| crystal | space group | theory | distance from B to P (the 4 nearest P) [Å] | stretching force constant between B and P (the 4 nearest P) [eV/Å²] |
|---|---|---|---|---|
| zincblende boron monophosphide | F-43m, #216 | r²SCAN | 1.96 | 9.3 |